DFT results

Si: silicon with 1 B and 1 H added, and 3 Si removed, structure 1c6942 by PBEsol → energy relative to the initial configuration -1.05 eV